DFT results

α-GaN by an optimally tuned hybrid (PBE-based, with a spin-orbit correction) -> calculated band gap indirectness (E_dir − E_g) from the optimally tuned hybrid 0.00 eV
Ga4TeSe3 (P63mc) by an optimally tuned hybrid (PBE-based, with a spin-orbit correction) -> calculated band gap indirectness (E_dir − E_g) from the optimally tuned hybrid 0.00 eV
La2BeO4 (Pnma) by an optimally tuned hybrid (PBE-based, with a spin-orbit correction) -> calculated band gap indirectness (E_dir − E_g) from the optimally tuned hybrid 0.00 eV
orthorhombic BaMg2F6 (Pnma) by an optimally tuned hybrid (PBE-based, with a spin-orbit correction) -> calculated band gap indirectness (E_dir − E_g) from the optimally tuned hybrid 0.00 eV
orthorhombic Y2BeO4 (Pnma) by an optimally tuned hybrid (PBE-based, with a spin-orbit correction) -> calculated band gap indirectness (E_dir − E_g) from the optimally tuned hybrid 0.00 eV
monoclinic GaPSe2S2 (P2_1/c) by an optimally tuned hybrid (PBE-based, with a spin-orbit correction) -> calculated band gap indirectness (E_dir − E_g) from the optimally tuned hybrid 0.01 eV
Li3SbS4 (Pmn21) by an optimally tuned hybrid (PBE-based, with a spin-orbit correction) -> calculated band gap indirectness (E_dir − E_g) from the optimally tuned hybrid 0.07 eV
orthorhombic LiSi2N3 (Cmc2_1) by an optimally tuned hybrid (PBE-based) -> calculated band gap indirectness (E_dir − E_g) from the optimally tuned hybrid 0.49 eV, tuned fraction of short-range exact exchange 29.5 %, second central moment of the Wannier function used in the tuning procedure 1.33 Å²
monoclinic Sc2GeO5 (C2/c) by an optimally tuned hybrid (PBE-based, with a spin-orbit correction) -> calculated band gap indirectness (E_dir − E_g) from the optimally tuned hybrid 0.00 eV
orthorhombic Zn(C2H5N5)(CO3) (Pna2_1) by an optimally tuned hybrid (PBE-based, with a spin-orbit correction) -> calculated band gap indirectness (E_dir − E_g) from the optimally tuned hybrid 0.01 eV
pyrite-type PtP2 (Pa-3) by an optimally tuned hybrid (PBE-based, with a spin-orbit correction) -> calculated band gap indirectness (E_dir − E_g) from the optimally tuned hybrid 0.48 eV
trigonal CdAs2O6 (P-31m) by an optimally tuned hybrid (PBE-based, with a spin-orbit correction) -> calculated band gap indirectness (E_dir − E_g) from the optimally tuned hybrid 0.44 eV